Calculated properties

When the reaction N-SiH2(NEt2)* + N → N-SiH2(NEtCHMe)* + NH (hydrogen abstraction by a radical; following N-H* + SiH2(NEt2)2 → N-SiH2(NEt2)* + HNEt2; the grafted Si is bonded to one NH of the surface) on (0001)-oriented beta-Si3N4 with surface concentrations of 6.0 NH2/nm2 and 6.0 NH/nm2 (slab area 1.50 nm² per cell) is calculated with r2SCAN+rVV10, the slab HOMO energy vs. vacuum after reaction (any gas-phase product removed) is -3.14 eV, the slab ε_LUMO referenced to the vacuum level (after the step, any evolved gas removed) is -0.93 eV and the Δμ_⊥ per cell after the step vs. the surface before it (positive outward, any gas product removed) is -0.15 e Å. We ran r2SCAN-D4//ωB97X-D3(BJ) on the gas-phase dissociation PH2(OSiMe3) → PH2 + OSiMe3 (remark: not checked against measurements) and found that its BDE(0 K) is 3.66 eV. When the reaction [C4H9S]* + Ru(tmm)(CO)3 → [C4H9S]Ru(tmm)(CO)2* + CO (Ru(tmm)(CO)3 = tricarbonyl(trimethylenemethane)ruthenium) at a full inhibitor layer of butanethiol (bound by BuSH + OH* → C4H9S* + H2O; 5.2 per nm²), less one molecule per cell, on a-InGaZnO4 with a surface OH coverage of 6.9 per nm² (1.16 nm² surface unit cell, gas-phase pressure of 10 Pa) is calculated with transition-state theory on rev-vdW-DF2//r2SCAN+rVV10 (remark: not checked against measurements; an unconfirmed saddle; one patch of a glass that a learned potential made; the slab has a lower form; with estimated vibrations), the activation energy for reaction out of the adsorbed state from the Arrhenius equation at 250 °C is 2.31 eV, the log10 of the rate constant from the adsorbed state in s⁻¹ at 250 °C is -9.4, the log10 of the reverse rate constant in s⁻¹ at 250 °C is 9.7 and the log10 of the reactive sticking probability at 250 °C is -24.0. We ran r2SCAN on an O atom (bonded to 1 In and 2 Zn; to 2 In and 2 Zn without the defect; 1.74 Å from the defect) at an O vacancy (charge +2; the missing O was bonded to 1 In and 3 Zn; nearest metals Zn at 1.7 Å, In at 2.0 Å, Zn at 2.6 Å, Zn at 3.1 Å and Zn at 3.2 Å) in amorphous InZnO_x (In/Zn = 1/3) (remark: such values missed their lab check; a learned potential made the glass) and found that its ¹⁷O quadrupole coupling constant (C_Q) is 4.80 MHz and its electric field gradient asymmetry parameter is 0.52.